Within DFT (r2SCAN), YSeF [P-6m2] is found to have a mean clamped-ion dielectric constant of 5.928 and an isotropically averaged refractive index n(λ → ∞) of 2.435.

SrPt2Hg3 [P6/mmm] was studied in DFT (r2SCAN), where its ΔH_f equals -0.37 eV atom⁻¹.

SnCdSb2 [I-42d] was studied in DFT (LDA), where its atomic volume equals 33.4 A^3/atom.

Within PBEsol+DMFT, LiAuTiMg [F-43m] is found to have a maximum long-time d-shell magnetic moment in the paramagnetic phase of 0.090 μB and a largest equal-time local magnetic moment of any d shell of 1.801 μB.

AlGa4In2Sb7 [Imm2] was studied in PET-OMAD-S+D3(BJ) (machine-learned potential), where its ΔH_f equals -0.03 eV atom⁻¹.

Ga2CuAgSe4 [I-4] (6 GPa) was studied in DFT (PBEsol) (remark: without LO-TO splitting), where its maximum zone-center phonon frequency (no LO-TO splitting) equals 278 1/cm.

Within DFT (r2SCAN), Ag2YSi2 [I4/mmm] is found to have a ΔH_f of -0.43 eV atom⁻¹.

ordered InAs0.5Sb0.5 [R-3m] was studied in PET-OMAD-S (machine-learned potential), where its arithmetic mean of the Voigt and Reuss shear moduli equals 21.08 GPa, its Hill Young's modulus E_H equals 56.34 GPa, its elastic tensor component C11 equals 88.65 GPa, its elastic tensor component C12 equals 36.83 GPa, its elastic tensor component C13 equals 46.78 GPa and its elastic tensor component C33 equals 78.00 GPa.

Within PET-OMat-S (machine-learned potential), MoW2Ta3 [P4/mmm] is found to have an elastic tensor component C44 of 53.99 GPa, a Poisson's ratio (Voigt–Reuss–Hill average) of 0.373, a longitudinal wave speed c_L in a polycrystal of 4.401 km s⁻¹, a speed of sound (shear waves, polycrystal) of 1.981 km s⁻¹ and a Debye temperature Θ_D from the average sound velocity of 258.6 K.

Within DFT (PBEsol), Ir2YGeP [I4mm] is found to have a minimum optical phonon frequency ω_min at the Γ point (imaginary modes negative) of 86.18 1/cm, a phonon-induced electrical resistivity parallel to the basal plane at room temperature of 33.25 uOhm cm, a ρ_ph(300 K) along c of 13.17 uOhm cm, a λ_e-ph of 0.387 and a conduction-electron mean free path at room temperature of 8.055 nm.

Within TM, ZnCd4S3Se2 [R3m] is found to have a ΔH_f of -0.58 eV atom⁻¹.

Within hybrid DFT (HSE06), ZrCs2Cl6 [P-3m1] (+0.5% strain applied along the [1-100] axis) is found to have a unit cell dimension a of 7.441 Å, a c of 6.225 Å, a ρ of 3.180 g/cm^3, an average nearest-neighbour interatomic distance of 2.747 Å, a smallest first-neighbour distance of zirconium of 2.471 Å and a maximum distance from Zr to its first-shell neighbors of 2.473 Å. Experiment gives unstrained ZrCs2Cl6 (cubic, Fm-3m) a density of 3.33 g/cm³.